Formula & Case & Theory & d$_{min}$(Pt–O), q = +2 [Å] \\
\hline
macedonite (TiPbO$_{3}$) & Pt interstitial defect & r2SCAN & 2.01 \\